Task: estimate the r²SCAN+SOC result for In2TeS2 (Imm2, #44) (remark: doubtful: it includes the strain energy of another functional's geometry).
Answer: energy of mixing from In2Te3 and In2S3 in the Imm2 structure 13.18 meV/atom